DFT-LDA gives the (010) surface of VCr2 (Cmcm) (12.2 Å film) a work function of 4.70 eV.
DFT (PBEsol) predicts that an Al dopant on a Cu site (AlCu) in Cu2ZnSnSe4 (I-42m) (substituted fraction x = 1/8) has a substitution energy E_sub of -0.26 eV.
r2SCAN meta-GGA gives a neutral N interstitial in VPt2Pd (P4/mmm) (32-atom cell, from the pure elements) an E_form of 1.71 eV.
revPBE0+SOC predicts that ordered Ta0.875Nb0.125N (C2) (remark: doubtful) has a calculated largest spacing between adjacent energy levels near the Fermi level of 0.451 eV and a calculated E_LUMO − E_HOMO of 0.451 eV.
r2SCAN meta-GGA gives a B dopant on a Si site (BSi) (6-fold site) in benitoite-type BaSi4O9 (substituted fraction x = 1/8) (remark: doubtful) a substitution energy E_sub of 5.44 eV.
HSE06 hybrid DFT gives the (100) surface of TiCo2Al2 (I4mm) (11.2 Å film) a net spin moment of 0.56 μB per atom.
DFT (PBEsol) gives a La dopant on a Sr site (LaSr) in Sr2PdIn2Sn4 (I4/mmm) (substituted fraction x = 1/8) a substitution energy E_sub of -0.47 eV.
SevenNet-0 (machine-learned potential) gives CrAlF6 (R-3) an arithmetic mean of the Voigt and Reuss shear moduli of 45.90 GPa, an isotropic Young's modulus in the Voigt–Reuss–Hill (VRH) scheme of 97.99 GPa, an elastic stiffness constant C11 of 86.98 GPa, an elastic stiffness constant C12 of -21.04 GPa, an elastic stiffness constant C13 of 30.44 GPa and an elastic stiffness constant C33 of 129.8 GPa.
HSE06 hybrid DFT gives an Ag dopant on a Pd site (AgPd) in HfPdCu (P4/nmm) (substituted fraction x = 1/8) a substitution energy E_sub of 1.61 eV.
r2SCAN meta-GGA predicts that the neutral Ba vacancy (VBa) in Ba3ZnO4 (R-3c) (32-site supercell) has a M_tot per cell of 2 μ_B and a maximum site-projected spin moment of 0.500 μ_B.
SCAN+rVV10 predicts that Ba2TiMoO6 (I4/mmm) has a N(E) within ~0.4 eV of EF of 0.350 states/eV per atom.
HSE06 hybrid DFT predicts that BaHfAs2O8 (P-3) has a calculated largest spacing between adjacent energy levels near the Fermi level of 6.024 eV and a calculated E_LUMO − E_HOMO of 6.024 eV.
PET-OMAD-S (machine-learned potential) gives PbGe4 (Imm2) a cell volume per atom of 26.1 Å³ per atom.
PBEsol+DMFT gives monoclinic AlNbO4 (C2/m) a maximum long-time d-shell magnetic moment in the paramagnetic phase of 0.000 μ_B and a largest unscreened (instantaneous) d-shell local moment of 1.372 μ_B.
r²SCAN+rVV10 predicts that a P dopant on a N site (PN) in K2NiPbN6O12 (Fm-3) (substituted fraction x = 1/12) has a calculated largest spacing between adjacent energy levels near the Fermi level of 1.461 eV and a calculated E_LUMO − E_HOMO of 1.461 eV.
DFT (PBEsol) predicts that a neutral Ga-on-Li antisite in LiZn2GaSe4 (I-42m) (40-atom cell, from the pure elements) has an E_form of 3.10 eV.